First-principles data

LDA predicts that Co2IrNi3Ga2 (P-4m2) has a net spin moment of 0.49 μ_B/atom.